Si-for-Rh substitution at the Σ5 (310)[001] symmetric tilt grain boundary in RhAl of CsCl type, substituting on the most compressed Rh site, one solute atom per 0.84 nm² / DFT-r2SCAN (remark: not checked against measurements) / solute segregation energy, referenced to a substitutional site in bulk RhAl (negative values favour segregation) -0.57 eV